DFT results

Y2Zr2BiSb (Cmcm); r2SCAN; mean interatomic distance between bismuth and its 9 nearest neighbouring atoms 3.133 Å